Computed values

rhombohedral Y2Pd6B [R-3m], (10-11)-oriented surface, 9.7 Å slab by hybrid DFT (HSE06) => theoretical Eg 0.00 eV
VPtSe4 [C2/m] by BEEF-vdW => magnetic moment per atom 0.17 μB/atom